ordered LiTa0.5Nb0.5O3 [#146] | PET-OMat-S+D3(BJ) (machine-learned potential) | highest zone-centre vibration of the computed cell: 882.2 cm⁻¹ | energy of mixing from LiNbO3 and LiTaO3 in the R3c structure: 2.594 meV/atom